First-principles data

1. P6₃mc InN(10-10) grown on P2/c GdTaO₄(001): r²SCAN+rVV10 W_sep 1.68 J/m2, minimum atom–atom distance between film and substrate 2.13 Å, interface dipole potential step ΔV -0.0160 eV
2. P6₃/mmc Mo₂GaC(0001)/P-3m1 SrZn₂P₂(0001): r²SCAN+rVV10 with HSE06 band edges (remark: this method failed a lab check: a barrier's change between two metals on one substrate) electron Schottky barrier 0.391 eV, hole Schottky barrier 1.05 eV
3. Fe₄Pt (#166): DFT-r2SCAN mass density 10.91 g cm⁻³, energy above the convex hull of competing phases 8 meV per atom, cohesive energy Ec 5.03 eV per atom, DOS at EF 0.49 per eV per atom
4. CaZn₂P₂ (#164), (10-11) slab: DFT-r2SCAN surface energy 0.55 J/m2
5. P6/mmm ZrB₂(10-11) grown on C2/m As₂Te₃(001): r²SCAN+rVV10 (remark: this method failed a lab check: work of separation) W_sep 1.92 J/m2
6. Fm-3m TiN(100)/I4₁/amd Mg₂NF(001): r²SCAN+rVV10 with HSE06 band edges (remark: this method failed a lab check: a barrier's change between two metals on one substrate) electron Schottky barrier 0.270 eV, hole Schottky barrier 3.40 eV
7. R-3m RbTmS₂(10-14) on top of F-43m InP(110): r²SCAN+rVV10 with HSE06 band edges (remark: 4f levels left out) valence band step from InP to RbTmS₂ -0.916 eV, conduction band step from InP to RbTmS₂ 0.884 eV
8. R-3m RbTmO₂(0001) grown on P6₃/mmc MoTe₂(0001): r²SCAN+rVV10 W_sep 0.298 J/m2, minimum atom–atom distance between film and substrate 3.98 Å, interface dipole potential step ΔV -2.59 eV
9. Fd-3m Ge(111) grown on Fm-3m SrF₂(111): r²SCAN+rVV10 minimum atom–atom distance between film and substrate 3.38 Å
10. P4₂/mnm RuO₂(101) grown on R-3m LiRhO₂(0001): r²SCAN+rVV10 (remark: this method failed a lab check: work of separation) W_sep 1.10 J/m2
11. Bi(0001) on KBr(110) (rock salt structure): r²SCAN+rVV10 separation between the metal and substrate slabs 3.34 Å
12. Fm-3m ZrO₂(111) on top of Fm-3m MgO(100): r²SCAN+rVV10 with HSE06 band edges valence band step from MgO to ZrO₂ -0.850 eV, conduction band step from MgO to ZrO₂ -2.55 eV
13. Pm-3m TmTl(110) grown on Fm-3m Rb₂Te(110), lattice match 3: r²SCAN+rVV10 minimum atom–atom distance between film and substrate 3.05 Å, interface dipole potential step ΔV 2.02 eV
14. Pd₂Si/Ge(110) metal-semiconductor junction: DFT-r2SCAN interfacial energy 0.732 J/m2
15. P6₃/mmc Hf(0001) grown on P-3m1 SnS₂(0001): r²SCAN+rVV10 minimum atom–atom distance between film and substrate 2.46 Å, interface dipole potential step ΔV -1.55 eV
16. amorphous Zn₀.₆Sn₀.₄O₁.₄/GaN: DFT-r2SCAN (remark: a learned potential made the glass) gate dielectric density 5.93 g cm⁻³, electronic dielectric constant of the gate insulator 4.16
17. interface between Rh(001) and ZrO₂(001) (baddeleyite structure): r²SCAN+rVV10 separation between the metal and substrate slabs 1.55 Å
18. Pnma MoO₃(100) on top of F-43m ZnS(110): r²SCAN+rVV10 with HSE06 band edges valence band step from ZnS to MoO₃ -2.38 eV, conduction band step from ZnS to MoO₃ -2.58 eV
19. P4₂/mnm IrO₂(100) grown on I-42m V₃S(100), lattice match 2: r²SCAN+rVV10 W_sep 5.14 J/m2, minimum atom–atom distance between film and substrate 1.82 Å, work function difference (IrO₂ minus V₃S) 2.29 eV
20. Fm-3m NaBr(100) on top of F-43m InP(100): r²SCAN+rVV10 with HSE06 band edges valence band step from InP to NaBr -2.77 eV, conduction band step from InP to NaBr 1.18 eV
21. P6₃/mmc Ta₄AlC₃(0001)/P4/ncc Sr₃SiO₅(110): r²SCAN+rVV10 with HSE06 band edges (remark: this method failed a lab check: a barrier's change between two metals on one substrate) electron Schottky barrier 3.06 eV, hole Schottky barrier 2.55 eV
22. Ga3La on amorphous SiO2: r²SCAN with HSE06 band edges (remark: a learned potential made the glass; doubtful) hole Schottky barrier 5.86 eV
23. Pnnm OsP₂(101) on top of P4/nmm LaOF(100), lattice match 2: r²SCAN+rVV10 with HSE06 band edges valence band step from LaOF to OsP₂ 2.52 eV, conduction band step from LaOF to OsP₂ -2.50 eV
24. P63/mmc PtSn(10-11) on Fm-3m CoO(100): r²SCAN+rVV10 with HSE06 band edges (remark: this method failed a lab check: a barrier's change between two metals on one substrate) electron Schottky barrier 2.07 eV, hole Schottky barrier 1.54 eV